{"compound": "Ga0.8Zr0.2O0.97N0.42/4H-SiC", "method": "r2SCAN with hybrid band edges", "remark": "a learned potential made the glass", "hole barrier [eV]": 1.364}
{"compound": "crystalline PdV on top of ZrO2, interfacial oxygen 2 nm⁻²", "method": "r2SCAN with HSE06 band edges", "remark": "a learned potential made the glass; doubtful", "hole barrier [eV]": 3.837}
{"compound": "Ti0.7Ta0.3O1.56N0.39/4H-SiC", "method": "r2SCAN with hybrid band edges", "remark": "a learned potential made the glass", "hole barrier [eV]": 1.122}
{"compound": "crystalline HfV on top of ZrO2, interfacial oxygen 2 nm⁻²", "method": "r2SCAN with HSE06 band edges", "remark": "a learned potential made the glass; doubtful", "hole barrier [eV]": 4.216}